When TaU2 (space group P6/mmm, hexagonal) is calculated with PBEsol, the mass per unit volume is 19.54 g/cm³, the ⟨dNN⟩ is 2.780 Å, the lattice parameter a is 4.796 Å, the c lattice constant is 2.802 Å and the average distance from the Ta site to its 14 nearest neighbors is 3.060 Å.
Experimentally, ZnZr (Pm-3m) has a = 3.336 Å (CsCl type). When ZnZr (space group Pm-3m, cubic) is calculated with r2SCAN, the mass per unit volume is 7.077 g/cm³, the ⟨dNN⟩ is 2.879 Å, the lattice parameter a is 3.325 Å and the average distance from the Zn site to its 8 nearest neighbors is 2.879 Å.
We ran r2SCAN on Sr3Sc2HfO9 (space group P-3m1) and found that its mass per unit volume is 5.370 g/cm³, its ⟨dNN⟩ is 2.214 Å, its lattice parameter a is 5.813 Å, its c lattice constant is 7.134 Å and its average distance from the Sr site to its 12 nearest neighbors is 2.909 Å.
We ran r2SCAN on AlPt6Ti (space group P4/mmm, tetragonal) and found that its mass per unit volume is 17.34 g/cm³, its ⟨dNN⟩ is 2.756 Å, its lattice parameter a is 3.910 Å, its c lattice constant is 7.801 Å and its average distance from the Al site to its 12 nearest neighbors is 2.769 Å.